We ran r2SCAN on Rb2Hg2TeSe (C2/m) and found that its average high-frequency dielectric constant is 4.425 and its directionally averaged long-wavelength refractive index is 2.103.

We ran MACE-MPA-0 (machine-learned potential) on MoPtNi2 (Pmm2) and found that its polycrystalline shear modulus in the Voigt-Reuss-Hill approximation is 79.63 GPa, its E_Hill is 214.6 GPa, its VRH Poisson's ratio is 0.348, its longitudinal sound velocity v_l (polycrystalline) is 5.158 km s⁻¹, its transverse acoustic velocity v_T in polycrystalline form is 2.492 km s⁻¹ and its Debye temperature Θ_D from the average sound velocity is 352.7 K.

When Ga2TeS (R3m) is calculated with PBEsol (remark: without LO-TO splitting), the highest optical phonon frequency at Γ is 198 1/cm.

We ran RPA@r2SCAN on Li2TlAsS4 (I-42m) and found that its E_form is -0.87 eV/atom.

We ran r2SCAN on Ra2ZnF6 (P-3m1) and found that its static dielectric constant ε_0 is 12.3.

When Sr2BiO2 (I4/mmm) is calculated with HSE06 (remark: without LO-TO splitting), the highest optical phonon frequency at Γ is 394 1/cm.

When CsRb3H4Po4 (Imm2) is calculated with r2SCAN, the electronic density of states near the Fermi level (within about 0.4 eV) is 0.438 states/eV per atom and the mixing enthalpy with respect to Amm2 RbHPo and Amm2 CsHPo is 2.560 meV atom⁻¹.

We ran LDA on CaMgS2 (R-3m) and found that its calculated minimum vertical band gap is 3.495 eV.

We ran HSE06 on YAl (Pm-3m) and found that its electronic density of states near the Fermi level (within about 0.4 eV) is 0.323 states/eV per atom.

When LaSc2Ga3 (P4/mmm) (+1.6% biaxial strain in the (001) plane) is calculated with r2SCAN, the unit-cell edge length a is 3.524 Å, the c-axis lattice parameter is 10.37 Å, the density ρ is 5.648 g cm⁻³, the average nearest-neighbor distance is 2.974 Å, the min. Ga–1NN distance is 2.907 Å and the first-shell Ga bond distance (max.) is 3.524 Å.

We ran r2SCAN on Nb2N (P4_2/mnm) and found that its electronic density of states near the Fermi level (within about 0.2 eV) is 0.701 states/eV per atom.

When AcRhH6 (R-3m) is calculated with HSE06 (remark: doubtful: it includes the strain energy of another functional's geometry), the E_form is -0.61 eV/atom.